compound; space group; case; method; remark; result
Ti2TaMo3; P4mm; (110) surface, 8.9 Å film; r2SCAN; -; calculated E_gap 0.00 eV
Ta2Co3Au2; R-3m; (0001) face, d_slab = 6.6 Å; LDA; doubtful; electron work function 5.26 eV
Nb10Si7; P-31m; arsenic substituting for silicon (6-fold site), site fraction 1/14; r2SCAN; -; electronic DOS in a window of about ±0.4 eV centered on the Fermi energy 0.475 states/eV per atom
PdCoO2 delafossite; -; beryllium substituting for cobalt, site fraction 1/7; WC; -; electronic DOS in a window of about ±0.4 eV centered on the Fermi energy 0.528 states/eV per atom